Within LDA, Ti2W2Co2CuPt [Fmmm] is found to have a volume per atom of 13.1 Å³ per atom.
PtAu [P63/mmc] was studied in MS2, where its volume per atom equals 15.8 Å³ per atom.